First-principles data

Cu₂TiPt [Cmmm, no. 65] by DFT (PBEsol) → formation energy -0.21 eV per atom